Crystal & Case & Functional & Remark & Shortest bond length W-W [Å] & Longest bond length W-W [Å] & Bond length W-Cl (to the adsorbate) [Å] \\
\hline
bare W(110) & surface W atom (bonded to 10 W, and to Cl of the adsorbate; level with the adsorbate-free surface's top heavy atom; one of 2 alike) beside intact adsorbed ZrCl4, coverage 0.88 per nm² & r²SCAN+rVV10 & partly dissociated, with a bond stretched by over 18% & 2.68 & 3.19 & 2.57 \\